{"compound": "P63/mmc Al5C3N(0001) on Fm-3m GeTe(100)", "method": "r²SCAN+rVV10", "work of separation [J/m²]": 0.566, "shortest distance across [Å]": 2.17, "interface dipole [eV]": -0.423}
{"compound": "bcc Li(110) on B2 YAg(110)", "method": "r²SCAN+rVV10", "work of separation [J/m²]": 1.44, "shortest distance across [Å]": 2.68, "contact potential [eV]": -0.0121}
{"compound": "cubic LaRh₂(111) on hexagonal Mg(0001)", "method": "r²SCAN+rVV10", "work of separation [J/m²]": 2.22, "shortest distance across [Å]": 2.66, "contact potential [eV]": -0.818}
{"compound": "trigonal Ac₂O₃(0001) on cubic Ge(111)", "method": "r²SCAN+rVV10", "work of separation [J/m²]": 0.539, "shortest distance across [Å]": 3.30, "interface dipole [eV]": -0.251}
{"compound": "cubic AuZn(111) on hexagonal NiSb(10-10), coincidence cell 3", "method": "r²SCAN+rVV10", "work of separation [J/m²]": 1.72, "shortest distance across [Å]": 2.35, "contact potential [eV]": -0.322}
{"compound": "I41/a SrWO4(101) on R3m InSe(0001)", "method": "r²SCAN+rVV10", "work of separation [J/m²]": 0.296, "shortest distance across [Å]": 3.11, "interface dipole [eV]": -0.280}
{"compound": "Pm-3m SrTiO3(110) on Cc Cu2SnS3(010)", "method": "r²SCAN+rVV10", "work of separation [J/m²]": 1.16, "shortest distance across [Å]": 2.14, "interface dipole [eV]": -0.824}
{"compound": "tetragonal ZrS(001) on hexagonal Cr₂AlC(0001)", "method": "r²SCAN+rVV10", "work of separation [J/m²]": 2.86, "shortest distance across [Å]": 2.28, "contact potential [eV]": -1.32}
{"compound": "kesterite Cu₂ZnGeTe₄(001) on orthorhombic SrZrO₃(101)", "method": "r²SCAN+rVV10", "work of separation [J/m²]": 1.02, "shortest distance across [Å]": 1.85, "interface dipole [eV]": 1.15}
{"compound": "Fm-3m CrN(100) on I-42d ZnSiAs2(101)", "method": "r²SCAN+rVV10", "work of separation [J/m²]": 0.583, "shortest distance across [Å]": 2.03, "interface dipole [eV]": -0.531}
{"compound": "monoclinic Te₂O₅(001) on α-Mg₃Sb₂(10-11)", "method": "r²SCAN+rVV10", "work of separation [J/m²]": 0.879, "shortest distance across [Å]": 1.94, "interface dipole [eV]": 1.17}
{"compound": "antiperovskite Sr₃BiN(100) on orthorhombic antiperovskite Ba₃GeO(010), coincidence cell 2", "method": "r²SCAN+rVV10", "work of separation [J/m²]": 1.72, "shortest distance across [Å]": 2.55, "interface dipole [eV]": -0.0165}
{"compound": "orthorhombic KO(110) on tetragonal CuInSe₂(110)", "method": "r²SCAN+rVV10", "work of separation [J/m²]": 0.723, "shortest distance across [Å]": 2.11, "interface dipole [eV]": -2.15}
{"compound": "α-Ge₃N₄(10-10) on monoclinic ZrO₂(111)", "method": "r²SCAN+rVV10", "work of separation [J/m²]": 1.59, "shortest distance across [Å]": 1.76, "interface dipole [eV]": 0.618}
{"compound": "Fm-3m Rh(111) on Fd-3m TiW(111) [bcc (111)]", "method": "r²SCAN+rVV10", "work of separation [J/m²]": 5.87, "shortest distance across [Å]": 2.25, "contact potential [eV]": 1.96}
{"compound": "β′-TaRu(101) on hexagonal Sc₂O₂S(0001)", "method": "r²SCAN+rVV10", "remark": "this method failed a lab check: work of separation", "work of separation [J/m²]": 2.04}